Calculated properties

| Crystal | Space group | Case | Theory | Remark | Ionization potential [eV] | measured |
|---|---|---|---|---|---|---|
| Al3B2As5 | R3m | (11-20) surface, 5.6 Å film | PBEsol | doubtful: the cell isn't fully relaxed | 4.5 | - |
| Ca2MgSe3(100) surface | Immm | t_film = 4.0 Å | r2SCAN | - | 5.1 | - |
| F3InTl(110) surface | C2/m | t_film = 16.7 Å | vdW-DF-cx | - | 5.7 | - |
| Y2SSeH2 | P-3m1 | (11-20) surface, 5.6 Å film | HISS | - | 5.7 | - |
| MgO | P63mc | (11-20) surface, 8.1 Å film | TM | - | 5.5 | MgO (Fm-3m): ionisation energy = 6.7 eV (MIES) |
| BrHHfSe | R3m | two-dimensional crystal, number of layers: 1 | LDA | doubtful | 6.3 | - |
| CMgN2(11-20) surface | R-3m | t_film = 6.5 Å | BLYP | - | 5.4 | - |
| HgMg2Se5Zn2(100) surface | I-4m2 | t_film = 8.3 Å | r2SCAN | - | 5.7 | - |
| AsP | C2/m | sheet, 2 layers | rVV10 | - | 5.3 | - |
| Ag2NaSe2Tl(11-20) surface | P-3m1 | t_film = 8.9 Å | WC | - | 4.6 | - |
| Sn2Te5(010) surface | C2/m | t_film = 8.6 Å | BEEF-vdW | - | 5.0 | - |
| SrMg2P2 | P-3m1 | (11-20) surface, 12.8 Å film | HSE12s | - | 4.7 | - |
| Cd4HgSe5 | I-4m2 | (100) surface, 6.5 Å film | PBEsol | - | 5.5 | - |
| O3Te | - | two-dimensional crystal | r2SCAN | - | 9.6 | - |
| ZrTeS4 | - | Br substituting for S (next to 2 Te and 1 Zr) in a sheet, 1 in 48 | HSE12s | doubtful: the cells may differ in a second way, such as a distortion that only some of them made, so their differences needn't come from the stated change | 4.8 | - |
| high-pressure orthorhombic FeP4(010) surface | - | t_film = 10.1 Å | r2SCAN | - | 4.6 | - |
| CsNaHgTe2 | I-4m2 | (100) surface, 4.8 Å film | HSE06 | - | 4.5 | - |
| CsNO3Os(010) surface | Pnma | t_film = 3.6 Å | PBEsol | - | 6.8 | - |
| AsCdPSr2(110) surface | Cmc2_1 | t_film = 12.6 Å | HSE06 | - | 3.1 | - |
| AgCu2PSe4(100) surface | I-42m | t_film = 14.3 Å | r2SCAN | - | 5.4 | - |
| BiInTe2(11-20) surface | R3m | t_film = 13.1 Å | HISS | - | 4.9 | - |
| Gd2O3 | - | thin (11-20)-oriented layer, with a thickness of about 7 Å | r2SCAN | - | 4.2 | - |
| Cd3STe2(11-20) surface | P3m1 | t_film = 6.6 Å | HISS | - | 6.2 | - |
| Ga3NPSb | Cm | (010) surface, 7.5 Å film | HISS | - | 5.7 | - |